{"formula": "Nb₂RuSi₂ (niobium ruthenium silicide)", "sg": "P4/mbm, tetragonal", "xc": "r2SCAN", "Ru NQCC (absolute value) [MHz]": 7.26, "frequency of the uppermost Ru NQR line [MHz]": 2.18, "main component V_zz of the EFG tensor at Si [×10²¹ V/m²]": 2.72, "Si quadrupolar asymmetry parameter η_Q": 0.67}
{"formula": "Mg₂RhSi₂ (magnesium rhodium silicide)", "sg": "C2/m, monoclinic", "xc": "r2SCAN", "CIE L*": 74, "a* value": 4, "b* (CIELAB color)": -1, "metric chroma C*_ab": 4}
{"formula": "ZnRb₂SiTe₄", "sg": "I4̄2m, tetragonal", "xc": "r²SCAN+rVV10 shifted to the HSE06 gap", "calculated absorption onset energy minus bandgap [eV]": 0.74, "energy at which direct absorption first reaches 10 per micrometre [eV]": 2.86, "optical absorption coefficient for vertical transitions at a wavelength of 589 nm [per μm]": 0.00, "ideal solar conversion efficiency of a 0.5 micron thick PV cell without phonon-assisted absorption [%]": 8.9}
{"formula": "Rb₃GaF₆ (rubidium gallium fluoride)", "sg": "P2₁/c, monoclinic", "xc": "r2SCAN", "electron effective mass in a direction tilted 6 degrees from the c axis [m_e]": 0.51, "electron effective mass perpendicular to that direction [m_e]": 0.50}
{"formula": "BaPt2Zn5", "sg": "Immm", "xc": "r2SCAN", "imaginary part of the interband dielectric function at 3 eV": 5.7, "imaginary part of the interband dielectric function at 5 eV": 5.6}
{"formula": "Ca₂ZnIn₃ intermetallic", "sg": "Pmm2, orthorhombic", "xc": "r2SCAN", "first-neighbor distance r(Zn–In) [angstrom]": 2.69, "nearest-neighbour In–In distance [angstrom]": 2.86, "first-neighbor distance r(Ca–In) [angstrom]": 3.25, "first-neighbor distance r(Ca–Zn) [angstrom]": 3.30}
{"formula": "Bi₂Ca₂O₂S₃", "sg": "C2/m, monoclinic", "xc": "HSE06", "calculated direct band gap [eV]": 2.32, "calculated band gap with SOC [eV]": 1.82, "calculated minimum direct band gap with spin-orbit coupling [eV]": 1.82}
{"formula": "K₃ReH₆ (potassium rhenium hydride)", "sg": "Fm3̄m, cubic", "xc": "r2SCAN", "energy separation to the next valence band of the same spin [eV]": 0.67}
{"formula": "C14H10CdN6S2", "sg": "P-1", "xc": "r²SCAN+rVV10", "ΔH_f [eV per atom]": 0.07}
{"formula": "GaV2O5", "sg": "P-1", "xc": "HSE06", "maximum absolute local magnetic moment on V (atomic-sphere integration) [Bohr magnetons]": 1.51}
{"formula": "D019 Ir₃Mo", "xc": "r2SCAN", "real permittivity ε′ at 633 nm": 14, "ε_2 at 633 nm": 39}
{"formula": "CaYPt₂ intermetallic", "sg": "P4/mmm, tetragonal", "xc": "r2SCAN", "average interband ε₂ between 800 and 2500 nm": 16}
{"formula": "YPd₅Si (yttrium palladium silicide)", "sg": "P4/mmm, tetragonal", "xc": "r2SCAN", "main component V_zz of the EFG tensor at Y [×10²¹ V/m²]": -2.15, "Y quadrupolar asymmetry parameter η_Q": 0.00, "main component V_zz of the EFG tensor at Si [×10²¹ V/m²]": 0.12, "Si quadrupolar asymmetry parameter η_Q": 0.00}
{"formula": "Au₄In₂Ga intermetallic", "sg": "Cmcm, orthorhombic", "xc": "r2SCAN", "unscreened plasma frequency [eV]": 5.14, "r.m.s. Fermi speed [×10⁵ m/s]": 8.41, "ρλ [×10⁻¹⁶ Ω m²]": 16.6, "min. plasma freq. [eV]": 4.57, "highest plasma frequency ω_p in any direction [eV]": 5.55, "resistivity × MFP along the best axis [×10⁻¹⁶ Ω m²]": 14.6}
{"formula": "La3YMg4", "sg": "P4/mmm", "xc": "r2SCAN", "bulk modulus B [GPa]": 36}
{"formula": "LiInUCl6", "sg": "P-31c", "xc": "r²SCAN+U", "μ_0M [T]": 0.085}
{"formula": "Ti₃Fe₂Rh intermetallic", "sg": "P4/mmm, tetragonal", "xc": "r2SCAN", "Ti 3d partial density of states at the Fermi level per eV per Ti atom": 0.40, "Fe 3d partial density of states at the Fermi level per eV per Fe atom": 0.35, "Rh 4d partial density of states at the Fermi level per eV per Rh atom": 0.20}
{"formula": "CaSnSeS", "sg": "Pmm2", "xc": "r²SCAN+rVV10", "electron band mass [m_e]": 0.17}
{"formula": "Hg₂Rb₂Te₂Se", "sg": "C2/m, monoclinic", "xc": "HSE06", "calculated E_g [eV]": 1.08}
{"formula": "GdYI6", "sg": "C2", "xc": "r²SCAN+rVV10", "hull distance [meV/atom]": 3, "energy of cohesion [eV per atom]": 3.77, "D_calc [g/cm³]": 4.87, "energy of formation including the spin-orbit interaction [eV per atom]": -1.588}
{"formula": "Ac₄N₂Te₂S", "sg": "C2/m, monoclinic", "xc": "r²SCAN+rVV10 shifted to the HSE06 gap", "zero-frequency electronic refractive index": 2.62, "ε_∞": 6.85, "real refractive index (589 nm)": 2.96, "birefringence Δn at long wavelengths": 0.068, "birefringence Δn at 589 nm": 0.238, "energy at which direct absorption first reaches 1 per micrometre [eV]": 2.02}
{"formula": "Sc₅Ru₄Sn intermetallic", "sg": "P4/mmm, tetragonal", "xc": "r2SCAN", "average interband ε₂ between 800 and 2500 nm": 29}
{"formula": "Ni2Pd6Au", "sg": "C2/m", "xc": "r2SCAN", "Fermi-level density of states g(E_F) in the presence of SOC [per eV per atom]": 0.72}
{"formula": "cesium arsenic bromide (Cs₃As₂Br₉)", "sg": "P3̄m1, trigonal", "xc": "r²SCAN+rVV10", "occupation n_5p per Cs atom": 6.0, "Cs 5p-band center vs. VBM (occupied states) [eV]": -7.06, "occupation n_4s per As atom": 1.9, "As 4s-band center vs. VBM (occupied states) [eV]": -9.74, "occupation n_4p per As atom": 2.4, "occupation n_4p per Br atom": 5.4}